{"formula": "O at an interstitial position in the asymmetric Σ33 interface between (-2 -13 5)- and (-3 -3 2)-faced bcc Mo grains, 33.6° misorientation", "case": "site at rank 1 of 90 in descending stability according to a machine-learned interatomic potential, solute atoms per area 0.72 nm⁻²", "xc": "PBEsol + Landauer transport", "remark": "the same calculation in r2SCAN missed its lab check on pure metals' clean boundaries", "impurity-induced excess boundary resistance (resistance × area) [fΩ m²]": 0.037, "specific resistance [fΩ m²]": 0.850, "average reflection probability R for electrons incident from the (-2 -13 5) grain [%]": 52.0, "average reflection probability R for electrons incident from the (-3 -3 2) grain [%]": 51.2, "Landauer G/A [×10¹⁵ S/m²]": 0.6073}